DFT results

According to transition-state theory on ωB97M-V//r2SCAN+rVV10, the reaction MoOF3* + H2 → MoHOF2* + HF on amorphous HfO₂ with 6.7 OH per nm², carrying the product of O-H* + MoOF₄ → O-MoOF₃* + HF (1.19 nm² supercell, gas pressure 10 Pa) (remark: not checked against measurements; one patch of a glass that a learned potential made; the precursor's own reaction is doubtful; with estimated vibrations) has an Ea for desorption of the gaseous product (Arrhenius, 250 °C) of 0.35 eV and a log10 k in s⁻¹ for the product desorption step at 250 °C of 12.9.
According to transition-state theory on r2SCAN+rVV10, the reaction O-H* + Ru(EtCp)2 → O-Ru(EtCp)* + EtCpH (Ru(EtCp)2 = bis(ethylcyclopentadienyl)ruthenium) at a full inhibitor layer of (tert-butyl)(dimethylamino)dimethylsilane (bound by SiMe2(tBu)(NMe2) + H* → SiC6H15* + C2H7N; 2.1 per nm²), less one molecule per cell, on amorphous SiO₂ surface with an OH density of 4.1 nm⁻² (1.45 nm² supercell, gas pressure 10 Pa) (remark: not checked against measurements; one patch of a glass that a learned potential made; the slab has a lower form; with estimated vibrations) has an Ea for desorption of the gaseous product (Arrhenius, 250 °C) of 0.95 eV, a log10 of the pre-exponential factor for product desorption in s⁻¹ at 250 °C of 20.5 and a log10 k in s⁻¹ for the product desorption step at 250 °C of 11.3.